r²SCAN run on S2TeZn3 in Cc, no. 9 finished: r2SCAN work of adhesion to Ag(001) = 0.37 J/m^2, specific interfacial energy in contact with silver (001) using the r2SCAN functional = 0.99 J/m^2, ratio of work of adhesion to work of cohesion for the interface with Ag(001) (DFT-r2SCAN) = 0.19
r²SCAN run on La2SnTe in C2/c, no. 15 finished: r2SCAN work of adhesion to Ag(001) = 1.04 J/m^2, specific interfacial energy in contact with silver (001) using the r2SCAN functional = 0.50 J/m^2, ratio of work of adhesion to work of cohesion for the interface with Ag(001) (DFT-r2SCAN) = 0.52
r²SCAN run on monoclinic O4WZn, partner: Ag(001), face: (0 1 0) finished: r2SCAN work of adhesion to Ag(001) = 0.31 J/m^2, ratio of work of adhesion to work of cohesion for the interface with Ag(001) (DFT-r2SCAN) = 0.16, specific interfacial energy in contact with silver (001) using the r2SCAN functional = 1.15 J/m^2
r²SCAN run on O2SrZn in Pnma, no. 62 finished: r2SCAN work of adhesion to Ag(001) = 0.52 J/m^2, specific interfacial energy in contact with silver (001) using the r2SCAN functional = 1.40 J/m^2, ratio of work of adhesion to work of cohesion for the interface with Ag(001) (DFT-r2SCAN) = 0.26
r²SCAN run on brannerite-type ZnV2O6 in C2/m finished: r2SCAN work of adhesion to Ag(001) = 0.46 J/m^2, specific interfacial energy in contact with silver (001) using the r2SCAN functional = 1.29 J/m^2, ratio of work of adhesion to work of cohesion for the interface with Ag(001) (DFT-r2SCAN) = 0.23
r²SCAN run on chalcopyrite As2SiZn in I-42d, no. 122 finished: r2SCAN work of adhesion to Ag(001) = 0.89 J/m^2, specific interfacial energy in contact with silver (001) using the r2SCAN functional = 0.87 J/m^2, ratio of work of adhesion to work of cohesion for the interface with Ag(001) (DFT-r2SCAN) = 0.45
r²SCAN run on In2O6SnZn in Ibca, no. 73, partner: Ag(001) finished: r2SCAN work of adhesion to Ag(001) = 0.76 J/m^2, ratio of work of adhesion to work of cohesion for the interface with Ag(001) (DFT-r2SCAN) = 0.38, specific interfacial energy in contact with silver (001) using the r2SCAN functional = 1.25 J/m^2
r²SCAN run on GaLa3O6 in Cmc21, no. 36 finished: r2SCAN work of adhesion to Ag(001) = 0.44 J/m^2, specific interfacial energy in contact with silver (001) using the r2SCAN functional = 1.43 J/m^2, ratio of work of adhesion to work of cohesion for the interface with Ag(001) (DFT-r2SCAN) = 0.22
r²SCAN run on La2SnSe in R-3m, partner: Ag(001) finished: r2SCAN work of adhesion to Ag(001) = 1.09 J/m^2, ratio of work of adhesion to work of cohesion for the interface with Ag(001) (DFT-r2SCAN) = 0.55, specific interfacial energy in contact with silver (001) using the r2SCAN functional = 0.48 J/m^2
r²SCAN run on half-Heusler NiSbSc in F-43m, no. 216 finished: r2SCAN work of adhesion to Ag(001) = 1.51 J/m^2